{"formula": "Ag1 Ba2 Sb4 Zn3", "sg": "P-4m2, no. 115", "xc": "r2SCAN+rVV10", "average Ba Bader charge [e]": 1.32, "average Ag Bader charge [e]": -0.23, "average Zn Bader charge [e]": 0.16, "average Sb Bader charge [e]": -0.72}
{"formula": "F9 Li2 Pd1 Rb3", "sg": "P-3m1, no. 164", "xc": "r2SCAN", "ΔE_hull [meV per atom]": 18, "E_coh per atom [eV/atom]": 3.77, "mass per unit volume [g/cc]": 4.05}
{"formula": "NaLiUBr6", "sg": "P-31c", "xc": "r2SCAN+U", "in-plane electron effective mass m*ab [m₀]": 22}
{"formula": "F3 Li1", "sg": "R-3m, no. 166", "xc": "r2SCAN", "in-plane electron effective mass m*ab [m₀]": 9.2, "effective electron mass in the c direction [m₀]": 0.55}